Computed values

[DFT (r2SCAN)] trigonal KTl3(SeO3)2 [P-3m1]: energy of formation = -1.07 eV per atom
[DFT (r2SCAN)] orthorhombic La2ScAg [Imm2]: energy of formation = -0.09 eV per atom
[r2SCAN+U] orthorhombic Ba4YMo3O12 [Immm]: energy of formation = -2.85 eV per atom
[DFT (r2SCAN)] cubic Ba2GaIrO6 [Fm-3m]: energy of formation = -2.09 eV per atom
[DFT (r2SCAN)] orthorhombic TaVB4 [Immm]: energy of formation = -0.72 eV per atom
[r2SCAN+U] NaScVCl6 [P-31c]: energy of formation = -2.09 eV per atom
[r2SCAN+U] monoclinic Ge2W9O27 [Cm]: energy of formation = -2.05 eV per atom
[DFT (r2SCAN)] tetragonal Nb5Mo4Au [P4/mmm]: energy of formation = -0.10 eV per atom
[DFT (r2SCAN)] orthorhombic CaZnIn2 [Cmcm]: energy of formation = -0.39 eV per atom
[r2SCAN+U] monoclinic MgNiPuO6 [C2/c]: energy of formation = -2.10 eV per atom
[r2SCAN+rVV10] trigonal Cs3Sr2CaBr9 [P-3m1]: energy of formation = -2.26 eV per atom
[r2SCAN+U] rhombohedral K4VF6 [R-3c]: energy of formation = -3.00 eV per atom
[r2SCAN+rVV10] monoclinic Ra4Pd [P2/m]: energy of formation = -0.23 eV per atom
[DFT (r2SCAN)] orthorhombic FrSF5 [Pnma]: energy of formation = -2.12 eV per atom
[r2SCAN+U] monoclinic Tl2PbNpCl8 [P2/m]: energy of formation = -1.59 eV per atom
[DFT (r2SCAN)] monoclinic SrAu2Zn3 [C2/m]: energy of formation = -0.45 eV per atom